Simulation summary

Ta2Ti2C3 (space group No. 12) was studied in DFT-r2SCAN, where its mean Ta–neighbor distance (4 nearest neighbors) equals 2.164 Å.